1. GeC, 2D sheet, bilayer, 180° twist, C on top of Ge: DFT (LDA) conduction band minimum below the vacuum level 3.45 eV
2. MnBi2Te4, 2D sheet, parallel bilayer, Te-on-Te stacking: PBE+D3(BJ) conduction band minimum below the vacuum level 4.07 eV
3. InS, 2D sheet, bilayer, 180° twist, S above a hollow site: PBE+D3(BJ) conduction band minimum below the vacuum level 4.70 eV
4. WSTe, sheet, two layers, turned 180°, S over a hollow: PBE+D3(BJ) (remark: doubtful) conduction band minimum below the vacuum level 3.02 eV
5. MoS2, 2D sheet, bilayer, 180° twist, S on top of Mo: MS2 conduction band minimum below the vacuum level 4.32 eV
6. GaTe, 2D sheet, bilayer, 0° twist, Te atop Ga: HSE06@PBE (remark: doubtful) conduction band minimum below the vacuum level 3.77 eV
7. BiSbSeTe2, 2D sheet, bilayer, 0° twist, Te atop Sb: DFT-HSE06 (remark: doubtful) conduction band minimum below the vacuum level 4.23 eV
8. Bi2Te3, sheet, two layers, turned 180°, Te over Te: rev-vdW-DF2 conduction band minimum below the vacuum level 4.53 eV
9. GeBiSbTe4, 2D sheet, bilayer, one layer rotated by 180°, Te directly above Te: DFT (LDA) (remark: doubtful) conduction band minimum below the vacuum level 5.41 eV
10. MoTe2, 2D sheet, bilayer, 180° twist, Te above a hollow site: vdW-DF-cx conduction band minimum below the vacuum level 3.91 eV
11. BiInSeTe2, 2D sheet: PBE+D3(BJ) (remark: doubtful) conduction band minimum below the vacuum level 4.81 eV
12. MoSTe, sheet, two layers, turned 180°, S over Mo: PBE+D3(BJ) (remark: doubtful) conduction band minimum below the vacuum level 3.29 eV
13. InSe, 2D sheet, 2L, θ = 0°, Se-over-hollow registry: DFT-HSE06 conduction band minimum below the vacuum level 4.30 eV
14. BiSbTe3, 2D sheet: PBE+D3 conduction band minimum below the vacuum level 4.37 eV
15. MoSe2, sheet: rev-vdW-DF2 conduction band minimum below the vacuum level 4.03 eV
16. WSSe, 2D sheet: DFT-PBE (remark: doubtful) conduction band minimum below the vacuum level 3.12 eV
17. ZrS2, 2D sheet: PBE+rVV10L conduction band minimum below the vacuum level 5.32 eV
18. WSeTe, 2D sheet, bilayer, 180° twist, Te on top of Se: vdW-DF-C09 (remark: doubtful) conduction band minimum below the vacuum level 4.75 eV
19. GaSe, 2D sheet, bilayer, one layer rotated by 180°, Se directly above Se: r2SCAN+D4 conduction band minimum below the vacuum level 3.75 eV
20. InTe, 2D sheet: optB86b-vdW conduction band minimum below the vacuum level 4.01 eV
21. BiSbS3, 2D sheet: r2SCAN+D3(BJ) (remark: doubtful) conduction band minimum below the vacuum level 5.18 eV
22. InSbSe2Te, 2D sheet: RPBE+D3 (remark: doubtful) conduction band minimum below the vacuum level 4.88 eV
23. SnS2, sheet, two layers, parallel, S over a deeper S: HSEsol conduction band minimum below the vacuum level 5.08 eV
24. PbCl2, sheet, two layers, turned 180°, Cl over Cl: rev-vdW-DF2 conduction band minimum below the vacuum level 4.54 eV